Calculated properties

## CaSb (P6<sub>3</sub>/mmc)
HISS results
calculated energy gap: 0.00 eV

## Mn<sub>2</sub>Zn<sub>2</sub>Sn<sub>2</sub>AgCuSe<sub>8</sub> (C2)
OFR2 results
DOS within ~0.4 eV of E<sub>F</sub>: 0.209 states/eV per atom
spin polarisation of the electronic states near the Fermi level: -6.89 %
maximum atom-resolved spin moment: 4.098 Bohr magnetons

## (100) YbCs<sub>2</sub>Cl<sub>4</sub> surface (I4/mmm), 5.3 Å thick
hybrid DFT (HSE06) results
surface energy γ: 0.14 J m⁻²

## RhCo2Ag (P3m1), Zn substituting for Co (next to 9 Co and 3 Rh), 1 in 18
r2SCAN+rVV10 results
remark: doubtful: it includes the strain energy of another functional's geometry
ΔE<sub>sub</sub>: -0.22 eV

## (010) IrBa<sub>3</sub>O<sub>6</sub> surface (C2/m), 12.0 Å thick
HISS results
remark: not the ground state
electron affinity χ: 3.12 eV

## AlPt<sub>2</sub> (Pnma), Sn<sub>Al</sub>, site fraction 1/8
DFT (r2SCAN) results
lattice constant a: 5.464 angstrom
length of lattice vector b: 4.087 angstrom
unit cell dimension c: 8.016 angstrom
doped-site bond distance d<sub>avg</sub>, averaged over the 10 nearest neighbours: 2.755 angstrom
relative change in volume per atom: 2.252 %

## ordered ZrSe<sub>1.5</sub>Te<sub>0.5</sub> (Cc), free-standing 2D crystal, 2-layer
HISS+SOC results
ionization energy: 5.72 eV

## Ag<sub>2</sub>ZnSiS<sub>4</sub> (Fmm2)
DFT (r2SCAN) results
energy at which optical absorption first reaches 10 per micrometre: 3.370 eV
optical reflectance for 589 nm light: 20.52 %
n at 589 nm: 2.652
Im(ñ) at 589 nm: 0.094
n at 193 nm: 2.336
Im(ñ) at 193 nm: 1.413